At the DFT (r2SCAN) level, the (0001) Sn₂W surface in P6₂22 (7.5-Å-thick slab) shows a surface formation energy of 1.1 J/m².
At the CHGNet 0.3.0 (machine-learned potential) level, the (112̄0) CoPtOSe surface in R3m (7.7-Å-thick slab) shows a surface formation energy of 0.2 J/m².
According to DFT (PBEsol), the (001) Bi₂Ca surface in Cmcm (6.8-Å-thick slab) has a surface formation energy of 0.7 J/m².
According to AM05, the (112̄0) AlRhCo surface in P3m1 (4.0-Å-thick slab) has a surface formation energy of 2.4 J/m².
According to optB86b-vdW, the (110) IrNbTa₂ surface in Fm3̄m (9.0-Å-thick slab) (remark: doubtful: it includes the strain energy of another functional's geometry) has a surface formation energy of 2.8 J/m².
At the DFT-LDA level, the (110) B2 AlNi surface in Pm3̄m (22.3-Å-thick slab) shows a surface formation energy of 1.9 J/m².
According to DFT (r2SCAN), the (110) surface of HfPtSi in Pnma (5.0 Å film) (remark: doubtful: it includes the strain energy of another functional's geometry) has a surface formation energy of 2.1 J/m².
At the SevenNet-0 (machine-learned potential) level, the (001) surface of rock-salt ScS in Fm-3m (12.9 Å film) shows a surface formation energy of 0.5 J/m².
At the DFT-LDA level, the (112̄0) PtSeTe surface in P3m1 (5.9-Å-thick slab) (remark: doubtful: it includes the strain energy of another functional's geometry) shows a surface formation energy of 1.0 J/m².
At the PET-MAD-S 1.6 (machine-learned potential) level, the (010) LiBC₅ surface in Amm2 (7.6-Å-thick slab) shows a surface formation energy of 3.6 J/m².
At the SevenNet-0 (machine-learned potential) level, the (001) surface of TiGeO4 in I41/a (7.7 Å film) (remark: doubtful: the cells may differ in a second way, such as a distortion that only some of them made, so their differences needn't come from the stated change) shows a surface formation energy of 0.3 J/m².
At the DFT (PBE) level, the (100) surface of β-Ga2O3 in C2/m (12.1 Å film) shows a surface formation energy of 0.5 J/m².
According to DFT (PBEsol), the (110) WGe₂ surface in I4/mmm (11.7-Å-thick slab) has a surface formation energy of 2.0 J/m².
According to DFT (PBEsol), the (110) zinc-blende BP surface (8.0-Å-thick slab) has a surface formation energy of 2.2 J/m².
At the DFT (r2SCAN) level, the (110) rock-salt YN surface (6.9-Å-thick slab) shows a surface formation energy of 2.2 J/m².
At the DFT (PBEsol) level, the (010) NiPdPtFe₃ surface in Amm2 (3.7-Å-thick slab) shows a surface formation energy of 2.4 J/m².
According to DFT (r2SCAN), the (110) CoMo₂S₄ surface in C2/m (9.2-Å-thick slab) has a surface formation energy of 1.0 J/m².
According to DFT (PBE), the (001) surface of PdSn4 in Ccce (9.6 Å film) (remark: doubtful: it includes the strain energy of another functional's geometry) has a surface formation energy of 0.6 J/m².
At the DFT (PBEsol) level, the (001) scheelite-type ZnCaF₄ surface (5.5-Å-thick slab) shows a surface formation energy of 0.5 J/m².
At the PET-OMAD-S (machine-learned potential) level, the (001) surface of ZrSi2 in Cmcm (9.2 Å film) shows a surface formation energy of 1.7 J/m².
According to DFT (PBEsol), the (112̄0) CdGePAs surface in R3m (8.1-Å-thick slab) has a surface formation energy of 0.3 J/m².
According to PBE+D3(BJ), the (112̄0) AlGaInAs₃ surface in P3m1 (6.2-Å-thick slab) (remark: doubtful: it includes the strain energy of another functional's geometry) has a surface formation energy of 0.8 J/m².
At the DFT (PBE) level, the (010) SnS surface in Pnma (8.1-Å-thick slab) (remark: doubtful: it includes the strain energy of another functional's geometry) shows a surface formation energy of 0.3 J/m².
According to DFT (PBEsol), the (10-10) surface of hcp Tc in P63/mmc (7.1 Å film) has a surface formation energy of 3.0 J/m².